DFT results

AuTe₂S [Cm] / r²SCAN / ⟨d⟩ from the Au site to its 5 NNs 2.777 angstrom